(101) surface of α-cristobalite SiO2 with 4.9 Q³ silanols/nm², band of the bend of CH bonded to two C and Hf (mixed with the Si-O stretch of OH bonded to Si; the 4th highest in wavenumber of 5 such; 5 modes per cell) at the reacting site after the step O-Hf(C5H5)2Cl* + H2O → O-Hf(C5H5)2(OH)* + HCl (earlier: HfCp2Cl2 binds at O-H and loses Cl as HCl), 1.6 nm² cell; r2SCAN+rVV10 (remark: not checked against measurements; the product may have lower forms); IR intensity per cell with the field normal to the surface 32 km/mol